Calculated properties

At the HSE level, RbPaS<sub>3</sub> [Pm-3m, No. 221] shows a calculated direct band gap of 2.13 eV. According to r²SCAN, PtAu<sub>7</sub>In<sub>2</sub> [C2/m, No. 12] (without spin polarization) has a D<sub>calc</sub> of 16.71 g/cm3, a cohesive energy of 3.59 eV per atom and a density of states at the Fermi level of 0.258 per eV per atom. At the GGA-PBE level, cotunnite HfO<sub>2</sub> [Pnma, No. 62] shows a D<sub>calc</sub> of 11.46 g/cm3, an energy above the convex hull of competing phases of 141 meV per atom and a cohesive energy of 7.54 eV per atom. Experimentally, HfO2 (phase not stated) has a cohesive energy of 7.815 eV per atom (heats of formation). Experimentally, HfO2 (tetragonal, P42/nmc) has a density of 10 g/cm³ (high-temperature form). According to HSE, SrThF<sub>6</sub> [C2/m, No. 12] has a calculated band-gap energy of 8.95 eV. At the r²SCAN level, Li<sub>3</sub>TlSnSe<sub>4</sub> [P2, No. 3] shows a calculated direct band gap of 2.36 eV. At the HSE level, monoclinic Cu2ZnB2S5 [Cm] shows a volume of 15.3 Å^3/atom. At the r²SCAN level, CuS<sub>2</sub> [P-3, No. 147] shows a formation energy per atom of -0.07 eV per atom. At the r²SCAN level, Zr<sub>2</sub>NiC<sub>2</sub> [I4/mmm, No. 139] shows a formation energy per atom of -0.75 eV per atom.